First-principles data

DFT-HSE06 run on CdHg3S2TeSe (Imm2), Imm2 order with 100% unlike pairs (remark: doubtful: it includes the strain energy of another functional's geometry) finished: energy relative to the Amm2 order = -10.07 meV/atom
PET-OMat-S (machine-learned potential) run on HfSi3C4 (Amm2, No. 38), Pm ordering finished: energy relative to the Amm2 order = 0.000 meV/atom
PET-OMat-S (machine-learned potential) run on FeCoB2 (P21/m), P21/m order with 40% unlike pairs finished: energy relative to the Amm2 order = 4.066 meV/atom
r²SCAN-L run on BaSrCu3O5 (C2/m), C2/m order with 100% unlike pairs (remark: doubtful: it includes the strain energy of another functional's geometry) finished: energy relative to the Amm2 order = 1.193 meV/atom
DFT-PBEsol run on In2NiIr2Ti3Si (Amm2, No. 38), Pm chemical order, 30% hetero-pairs (remark: doubtful: a label or description may not fit the structure that was computed) finished: energy relative to the Amm2 order = 0.001 meV/atom
DFT-HSE06 run on Ni2Rh4WTa (C2, No. 5) (remark: doubtful: it includes the strain energy of another functional's geometry) finished: energy relative to the Amm2 order = 1.613 meV/atom
MS1 run on Sn2GeSi5 (Imm2, No. 44) (remark: doubtful: it includes the strain energy of another functional's geometry) finished: energy relative to the Amm2 order = 12.37 meV/atom
BLYP run on GaScRbF7 (Immm, No. 71) (remark: doubtful: it includes the strain energy of another functional's geometry) finished: energy relative to the Amm2 order = -9.405 meV/atom
WC run on GaInSc2N4 (Ima2, No. 46) (remark: doubtful: it includes the strain energy of another functional's geometry) finished: energy relative to the Amm2 order = -16.31 meV/atom
DFT (LDA) run on CdPb3SSe3 (Immm), Imm2 order with 42% unlike pairs (remark: doubtful: it includes the strain energy of another functional's geometry) finished: energy relative to the Amm2 order = -0.644 meV/atom
RPA@r²SCAN run on MoVB2 (P-1, No. 2) finished: energy relative to the Amm2 order = 13.97 meV/atom
DFT-HSE06 run on Al4Cu2NiRh (Imma, No. 74) (remark: doubtful: it includes the strain energy of another functional's geometry) finished: energy relative to the Amm2 order = 0.162 meV/atom
HISS run on W2Nb4Si3Ge (Cm, No. 8) (remark: doubtful: it includes the strain energy of another functional's geometry) finished: energy relative to the Amm2 order = 1.279 meV/atom
SCAN+rVV10 run on Cd2Mg2S3Se (C2, No. 5) (remark: doubtful: it includes the strain energy of another functional's geometry) finished: energy relative to the Amm2 order = 0.242 meV/atom
DFT (LDA) run on B2PN (Pm, No. 6) (remark: doubtful: it includes the strain energy of another functional's geometry) finished: energy relative to the Amm2 order = 9.837 meV/atom
DFT-HSE06 run on W2Ru4IrPt (C2), C2 order (remark: doubtful: it includes the strain energy of another functional's geometry) finished: energy relative to the Amm2 order = -3.652 meV/atom